| Compound | Symmetry | Theory | Result |
|---|---|---|---|
| CuHg2GaSeS3 | P1 | HSE06 | calculated band gap 0.87 eV |
| Mg2AgInSe4 | I-42m | r2SCAN | mean electron mass 0.17 m_e |